Within binary-encounter-Bethe (BEB) theory on Hartree-Fock orbitals with an ωB97M-V threshold, gaseous PO(OH)2 (name: dihydroxooxophosphorus) (remark: not checked against measurements) is found to have a total EI cross section (10 eV) of 0.0320 Å², a total EI cross section (12 eV) of 0.156 Å², a total EI cross section (15 eV) of 0.478 Å², a total EI cross section (20 eV) of 1.58 Å², a total EI cross section (30 eV) of 3.84 Å² and a total EI cross section (50 eV) of 6.11 Å².
Within binary-encounter-Bethe (BEB) theory on Hartree-Fock orbitals with an ωB97M-V threshold, gaseous AlH(NCO) (name: hydrido(isocyanato)aluminium) (remark: not checked against measurements) is found to have a total EI cross section (10 eV) of 0.341 Å², a total EI cross section (12 eV) of 0.656 Å², a total EI cross section (15 eV) of 1.51 Å², a total EI cross section (20 eV) of 3.03 Å², a total EI cross section (30 eV) of 5.33 Å² and a total EI cross section (50 eV) of 7.12 Å².
Within binary-encounter-Bethe (BEB) theory on Hartree-Fock orbitals with an ωB97M-V threshold, gaseous AlMe2(NH2) (name: amidodimethylaluminium) (remark: not checked against measurements) is found to have a total EI cross section (10 eV) of 0.0935 Å², a total EI cross section (12 eV) of 0.685 Å², a total EI cross section (15 eV) of 1.88 Å², a total EI cross section (20 eV) of 4.71 Å², a total EI cross section (30 eV) of 8.50 Å² and a total EI cross section (50 eV) of 11.4 Å².
gaseous SiH3(tBu) (name: (tert-butyl)silane) was studied in binary-encounter-Bethe (BEB) theory on Hartree-Fock orbitals with an ωB97M-V threshold (remark: not checked against measurements), where its total EI cross section (10 eV) equals 0.00649 Å², its total EI cross section (12 eV) equals 0.297 Å², its total EI cross section (15 eV) equals 1.54 Å², its total EI cross section (20 eV) equals 4.94 Å², its total EI cross section (30 eV) equals 10.0 Å² and its total EI cross section (50 eV) equals 14.1 Å².
gaseous WOCl (name: chlorooxotungsten) was studied in binary-encounter-Bethe (BEB) theory on Hartree-Fock orbitals with an ωB97M-V threshold (remark: not checked against measurements; Hartree-Fock's electronic state may differ from DFT's), where its total EI cross section (10 eV) equals 0.0793 Å², its total EI cross section (12 eV) equals 0.319 Å², its total EI cross section (15 eV) equals 1.20 Å², its total EI cross section (20 eV) equals 3.30 Å², its total EI cross section (30 eV) equals 6.03 Å² and its total EI cross section (50 eV) equals 8.21 Å².
gaseous AsHBr (name: bromohydridoarsenic) was studied in binary-encounter-Bethe (BEB) theory on Hartree-Fock orbitals with an ωB97M-V threshold (remark: not checked against measurements), where its total EI cross section (10 eV) equals 0.151 Å², its total EI cross section (12 eV) equals 0.647 Å², its total EI cross section (15 eV) equals 2.14 Å², its total EI cross section (20 eV) equals 4.36 Å², its total EI cross section (30 eV) equals 6.89 Å² and its total EI cross section (50 eV) equals 8.43 Å².
Within binary-encounter-Bethe (BEB) theory on Hartree-Fock orbitals with an ωB97M-V threshold, gaseous SiMe3(dmp) (name: (3-dimethylaminopropyl)trimethylsilane) (remark: not checked against measurements) is found to have a total EI cross section (10 eV) of 0.321 Å², a total EI cross section (12 eV) of 0.890 Å², a total EI cross section (15 eV) of 2.94 Å², a total EI cross section (20 eV) of 9.06 Å², a total EI cross section (30 eV) of 18.2 Å² and a total EI cross section (50 eV) of 25.8 Å².
gaseous CoCl(NH2) (name: amidochlorocobalt) was studied in binary-encounter-Bethe (BEB) theory on Hartree-Fock orbitals with an ωB97M-V threshold (remark: not checked against measurements; Hartree-Fock's electronic state may differ from DFT's), where its total EI cross section (10 eV) equals 0.0340 Å², its total EI cross section (12 eV) equals 0.277 Å², its total EI cross section (15 eV) equals 1.38 Å², its total EI cross section (20 eV) equals 3.26 Å², its total EI cross section (30 eV) equals 5.83 Å² and its total EI cross section (50 eV) equals 8.05 Å².
Within binary-encounter-Bethe (BEB) theory on Hartree-Fock orbitals with an ωB97M-V threshold, gaseous YEtCl2 (name: dichloro(ethyl)yttrium) (remark: not checked against measurements; Hartree-Fock's electronic state may differ from DFT's) is found to have a total EI cross section (10 eV) of 0.171 Å², a total EI cross section (12 eV) of 0.530 Å², a total EI cross section (15 eV) of 2.59 Å², a total EI cross section (20 eV) of 6.42 Å², a total EI cross section (30 eV) of 11.3 Å² and a total EI cross section (50 eV) of 15.2 Å².
gaseous Co(MeCp)H (name: hydrido(methylcyclopentadienyl)cobalt) was studied in binary-encounter-Bethe (BEB) theory on Hartree-Fock orbitals with an ωB97M-V threshold (remark: not checked against measurements; its ionization threshold is unsure; Hartree-Fock's electronic state may differ from DFT's), where its total EI cross section (10 eV) equals 0.441 Å², its total EI cross section (12 eV) equals 1.37 Å², its total EI cross section (15 eV) equals 2.83 Å², its total EI cross section (20 eV) equals 6.04 Å², its total EI cross section (30 eV) equals 10.9 Å² and its total EI cross section (50 eV) equals 15.1 Å².
gaseous BiCl (name: bismuth monochloride) was studied in binary-encounter-Bethe (BEB) theory on Hartree-Fock orbitals with an ωB97M-V threshold (remark: not checked against measurements), where its total EI cross section (10 eV) equals 0.643 Å², its total EI cross section (12 eV) equals 1.30 Å², its total EI cross section (15 eV) equals 2.86 Å², its total EI cross section (20 eV) equals 4.94 Å², its total EI cross section (30 eV) equals 7.23 Å² and its total EI cross section (50 eV) equals 8.50 Å².
Within binary-encounter-Bethe (BEB) theory on Hartree-Fock orbitals with an ωB97M-V threshold, gaseous HfCp2Br2 (name: dibromobis(cyclopentadienyl)hafnium) (remark: not checked against measurements; Hartree-Fock's electronic state may differ from DFT's) is found to have a total EI cross section (10 eV) of 0.502 Å², a total EI cross section (12 eV) of 2.38 Å², a total EI cross section (15 eV) of 6.46 Å², a total EI cross section (20 eV) of 13.5 Å², a total EI cross section (30 eV) of 23.4 Å² and a total EI cross section (50 eV) of 31.1 Å².
gaseous AgCl(PMe3) (name: chloro(trimethylphosphine)silver) was studied in binary-encounter-Bethe (BEB) theory on Hartree-Fock orbitals with an ωB97M-V threshold (remark: not checked against measurements; Hartree-Fock's electronic state may differ from DFT's), where its total EI cross section (10 eV) equals 0.384 Å², its total EI cross section (12 eV) equals 1.58 Å², its total EI cross section (15 eV) equals 3.50 Å², its total EI cross section (20 eV) equals 7.65 Å², its total EI cross section (30 eV) equals 13.9 Å² and its total EI cross section (50 eV) equals 19.0 Å².
gaseous RuO2I2 (name: diiododioxoruthenium) was studied in binary-encounter-Bethe (BEB) theory on Hartree-Fock orbitals with an ωB97M-V threshold (remark: not checked against measurements; its ionization threshold is unsure; Hartree-Fock's electronic state may differ from DFT's), where its total EI cross section (10 eV) equals 0.0949 Å², its total EI cross section (12 eV) equals 0.965 Å², its total EI cross section (15 eV) equals 3.11 Å², its total EI cross section (20 eV) equals 6.63 Å², its total EI cross section (30 eV) equals 11.3 Å² and its total EI cross section (50 eV) equals 14.9 Å².
gaseous Co(OAc)2 (name: bis(acetato)cobalt) was studied in binary-encounter-Bethe (BEB) theory on Hartree-Fock orbitals with an ωB97M-V threshold (remark: not checked against measurements; its ionization threshold is unsure; Hartree-Fock's electronic state may differ from DFT's), where its total EI cross section (10 eV) equals 0.0312 Å², its total EI cross section (12 eV) equals 0.278 Å², its total EI cross section (15 eV) equals 1.04 Å², its total EI cross section (20 eV) equals 3.69 Å², its total EI cross section (30 eV) equals 8.74 Å² and its total EI cross section (50 eV) equals 13.8 Å².
gaseous MoCl4(OtBu) (name: (tert-butoxo)tetrachloromolybdenum) was studied in binary-encounter-Bethe (BEB) theory on Hartree-Fock orbitals with an ωB97M-V threshold (remark: not checked against measurements; its ionization threshold is unsure; Hartree-Fock's electronic state may differ from DFT's), where its total EI cross section (10 eV) equals 0.105 Å², its total EI cross section (12 eV) equals 0.361 Å², its total EI cross section (15 eV) equals 2.51 Å², its total EI cross section (20 eV) equals 8.47 Å², its total EI cross section (30 eV) equals 17.3 Å² and its total EI cross section (50 eV) equals 24.9 Å².